Crystal  Space group  System  Method  Remark  Result
monoclinic La2ZnSi  P2_1/m, #11  (0 1 0) surface, 4.1 Å thin film  PBEsol  -  γ_surf 1.01 J/m²
Ba2Lu2CuAgS6  Amm2  -  r2SCAN  doubtful: it includes the strain energy of another functional's geometry  energy of mixing ΔE_mix (reference states: BaLuCuS3 and BaLuAgS3, both in space group Cmcm) 1.500 meV per atom
rhombohedral rubidium hexafluorobismuthate (RbBiF6)  R-3, #148  (11-20) surface, 7.8 Å thin film  r2SCAN  -  theoretical energy band gap 4.06 eV
monoclinic NiTa2Se6  C2/m, #12  ultrathin sheet, 2-layer  BEEF-vdW  -  work function 5.39 eV
hexagonal ordered Ba0.75Ca0.25  P-6m2, #187  (11-20) surface, 4.2 Å thin film  HSEsol  doubtful: a label or description may not fit the structure that was computed  work function 2.42 eV
rhombohedral CsCrSe2  R-3m, #166  (11-20) surface, 7.7 Å thin film  r2SCAN  -  largest local spin magnetic moment μ_spin 3.229 μB
orthorhombic Sr5Sn3  Fmmm, #69  neutral vacancy on the Sr sublattice (5-fold site), 32-atom supercell, Sn-rich conditions  MACE-MPA-0 (machine-learned potential)  -  E_form 0.79 eV
CrAu12Ag3  P4/mmm  Cd substituting for Ag (site 2 of 2), 1 in 6  mBEEF  -  density of states within about 0.4 eV of the Fermi energy 0.320 states/eV per atom; near-E_F spin polarization 5.79 %; cell spin magnetic moment 8.919 μB; largest local spin magnetic moment μ_spin 3.935 μB
CoAuAgSn2  P3m1  neutral Au vacancy, 30-atom cell  LDA  doubtful  cell spin magnetic moment 0.015 μB
cubic TaRuCoAl  F-43m, #216  Ga dopant on an Al site, 1 of 8 replaced  r2SCAN+rVV10  -  density of states within about 0.4 eV of the Fermi energy 0.344 states/eV per atom; near-E_F spin polarization 96.57 %; cell spin magnetic moment 8 μB; largest local spin magnetic moment μ_spin 1.157 μB
In4HgTe3  P2/c  neutral Hg-on-In antisite (next to 2 Hg and 4 Te), 32-atom cell  PBEsol  -  density of states within about 0.4 eV of the Fermi energy 0.372 states/eV per atom
tetragonal ordered FrNa0.25Li0.75Te  I-42m, #121  -  HSE06  -  V/N 37.9 Å3/atom
tetragonal TiPd6In  P4/mmm, #123  Mn dopant on a Ti site, 1 of 4 replaced  r2SCAN  -  substitution energy 1.56 eV
monoclinic arsenic triselenide  -  Ga dopant on an As site (site 1 of 2), 1 of 16 replaced  LDA  doubtful: it includes the strain energy of another functional's geometry  substitution energy -0.47 eV
calcite lutetium borate  R-3c, #167  -  r2SCAN  -  static dielectric constant κ 11.8
Sc4AlN5  I4/m  -  AM05  -  theoretical largest energy gap near the Fermi level 0.206 eV; theoretical energy separation between the highest filled and lowest empty states 0.206 eV
Ru2Rh  P-3m1  neutral Ru-on-Rh antisite, 54-atom cell  PBEsol  -  density of states within about 0.4 eV of the Fermi energy 0.983 states/eV per atom
Zr5GaSn3  P63/mcm  Ta substituting for Zr (8-fold site), 1 in 20  HSE06  -  density of states within about 0.4 eV of the Fermi energy 0.472 states/eV per atom
tetragonal MgPt5Pd2  I4/mmm, #139  (1 0 0) surface, 7.8 Å thin film  PBEsol  -  work function 5.14 eV
hexagonal ScPd6Sn2  P-62m, #189  (10-10) surface, 6.5 Å thin film  HSE06  doubtful: it includes the strain energy of another functional's geometry  γ_surf 1.20 J/m²
tetragonal GaSnBi  I4mm, #107  (1 1 0) surface, 12.2 Å thin film  PBEsol+D3(BJ)  doubtful: it includes the strain energy of another functional's geometry  γ_surf 0.85 J/m²
tetragonal ZrPtPd2  P4/mmm, #123  -  r2SCAN  doubtful: the average over energy may be far from the value at the Fermi level itself, and can even change the other way  density of states within about 0.4 eV of the Fermi energy 0.457 states/eV per atom
BaZrO3  Imma  Sc substituting for Zr, 1 in 8  HSE06  doubtful  cell spin magnetic moment 1 μB
rhombohedral Cd7S4Se2Te  R3m, #160  neutral vacancy on the Se sublattice (site 2 of 2), 42-atom supercell  HISS+SOC  -  theoretical largest energy gap near the Fermi level 0.737 eV; theoretical energy separation between the highest filled and lowest empty states 0.737 eV